Calculated properties

Calculations on Bi3SeBr7 (P3m1) with r2SCAN+rVV10 yield a formation energy of -0.76 eV per atom.